DFT results

PBE+U predicts that a neutral Cr vacancy defect (Vac_Cr) in MnCr2O4 (F-43m) (28-site supercell) has a total spin moment per cell of 18 μ_B and a maximum spin magnetic moment on a single atom of 4.493 μ_B.
GGA-PBEsol gives a neutral P-on-S antisite defect (P_S) (site 3 of 4) in KCrP2S7 (C2) (33-atom supercell, elemental reference states) (remark: doubtful: it includes the strain energy of another functional's geometry) an energy of formation of 1.74 eV.